Compound; Functional; Remark; Surface exchange rate per path for the adatom at 25 °C [s⁻¹]; Surface exchange rate per path for the adatom at 100 °C [s⁻¹]
lone Mo atom adsorbed on Al(111) with both in-plane lattice constants expanded by 1.5%; transition-state theory on RPBE with r2SCAN+rVV10's prefactor; "not checked against measurements; functionals disagree on its spin; the prefactor is assumed, and may be tenfold off"; 5.8e+10; 1.3e+11